Q: What does r2SCAN give for PbSi₂O₅ (space group C2)?
A: The density is 4.93 g/cm³ and the energy above competing phases is 69 meV/atom.

Task: estimate the r2SCAN+rVV10 result for Sc₂Ti₂Si₂H (space group I4/mmm).
Answer: formation energy -0.8 eV per atom

Q: What does r2SCAN give for CaCu₂As₂ (space group I4/mmm)?
A: The lowest optical vibration at Γ is -57 cm⁻¹ and the highest vibration at Γ, without the longitudinal shift is 197 cm⁻¹.

Task: estimate the r2SCAN result for MgSc₂O₄ (space group Imma).
Answer: net magnetic moment 0.0 μB per atom

Q: What does r2SCAN give for Ni₂PdBe₂ (space group I4/mmm)?
A: The calculated band gap is 0.0 eV.

Task: estimate the isotropic Eliashberg theory in PBEsol result for LiRhIn₂ (space group Fm3̄m).
Answer: superconducting temperature by isotropic Eliashberg theory 0.0 K

Q: What does r2SCAN give for ZrNbTc (space group I4mm)?
A: The volume is 18 Å³ per atom.

Q: What does r2SCAN give for CsRuIrAs₂ (space group I4̄m2)?
A: The volume is 24 Å³ per atom.

Q: What does r2SCAN give for RbNaSiO₃ (space group P2₁) (remark: without LO-TO splitting)?
A: The highest zone-center phonon frequency is 1027 cm⁻¹.

Task: estimate the r2SCAN+rVV10 result for CsLa₃O₂N₂ (space group Cm).
Answer: net magnetic moment 0.0 μB per atom

Task: estimate the r2SCAN result for LiYMgSb₂ (space group P3m1).
Answer: volume 26 Å³ per atom

Q: What does r2SCAN give for argutite (GeO₂)?
A: The density-of-states mass of the electrons is 0.27 mₑ, the electron mass in the lightest direction is 0.23 mₑ, the electron mass in the heaviest direction is 0.30 mₑ, the electrons' distance to the next band at their edge is 4.17 eV, the density-of-states mass of the holes is 1.37 mₑ and the hole mass in the lightest direction is 1.23 mₑ.

Q: What does r2SCAN+rVV10 give for Ba2PdP3 (space group P21/c)?
A: The net magnetic moment is 0.0 μB per atom.

Task: estimate the r2SCAN result for Na₂TaNbS₄ (space group P6̄m2).
Answer: highest zone-centre line's slope with pressure 4.36 cm⁻¹ per GPa, highest zone-centre line's Grüneisen parameter 0.90, highest Raman-active line's slope with pressure 4.85 cm⁻¹ per GPa, least Grüneisen parameter of a zone-centre line above 50 cm⁻¹ 0.80, bulk modulus under hydrostatic pressure 85 GPa and highest vibration at Γ, without the longitudinal shift 413 cm⁻¹

Q: What does r2SCAN give for Pb₂BrF₃ (space group C2/m)?
A: The formation energy is -2.2 eV per atom.

Task: estimate the DD-r2SCANH with spin-orbit coupling result for inverse spinel MgGa₂O₄ (space group Imma).
Answer: calculated band gap 6.0 eV

Q: What does r2SCAN with independent particles and HSE06's gap, at long wavelengths give for Na3Nb3O6(BO3)2 (space group P-62m)?
A: The long-wave birefringence by independent particles is 0.069 and the long-wave refractive index by independent particles is 1.98.

Q: What does r2SCAN give for Tl₂TaNbSe₄ (space group P6̄m2)?
A: The net magnetic moment is 0.0 μB per atom.

Task: estimate the r2SCAN result for Zr₂PdH₂ (space group I4/mmm).
Answer: plasma energy in r2SCAN 4.90 eV, resistivity at 300 K of a square wire 8 nm wide in r2SCAN 58.1 μΩ cm, phonon-limited resistivity at 77 K by Ziman's formula in r2SCAN 11.14 μΩ cm, rise of the phonon-limited resistivity with temperature at 300 K in r2SCAN 0.35 % per K, Drude lifetime of the electrons at 300 K in r2SCAN 3.8 fs and ratio of the highest to the lowest resistivity by direction 1.16

Q: What does r2SCAN+rVV10 give for BeThO₃ (space group P2₁/m)?
A: The formation energy is -3.5 eV per atom.

Task: estimate the r2SCAN result for LiZnF₃ (space group R3c).
Answer: net magnetic moment 0.0 μB per atom

Task: estimate the r2SCAN+rVV10 result for ZrTeSe (space group P3̄m1).
Answer: net magnetic moment 0.0 μB per atom

Task: estimate the r2SCAN+rVV10 result for CaSiP₂ (space group Fdd2).
Answer: volume 22 Å³ per atom

Task: estimate the r2SCAN result for Na2Ni3S4 (space group Fddd).
Answer: net magnetic moment 0.0 μB per atom